Calculated properties

Formula	Symmetry	Case	Method	Remark	Conduction-band effective mass [m_0]
ZrGe₂Si₃N₈	No. 12	-	LDA	-	0.35
AlInGa₂Sb₄	No. 111	-	r2SCAN	-	0.04
MgP₂SnS₆	No. 5	atomically thin sheet, 1-layer	rev-vdW-DF2	-	0.71
CdInAlO₄	No. 160	-	PBE+D3	-	0.21
SrBiSbO₆	No. 149	-	PBEsol	-	0.43
GaAl₂In₂Sb₅	No. 8	-	r2SCAN	-	0.05
ordered PbSe₀.₅S₀.₅	-	atomically thin sheet	r2SCAN	-	0.16
Sc₃InAlN₅	No. 107	-	PBE	-	0.25
WMoS₂Se₂	No. 6	-	GLLB-SC	doubtful	0.78
SnBiSbTe₄	No. 160	-	rev-vdW-DF2	doubtful: the gap is so narrow that the bands may be inverted	0.11
β-ZrNCl	-	atomically thin sheet, 1-layer	LDA	-	0.58
HfZrCl8	P2	-	LDA	-	2.86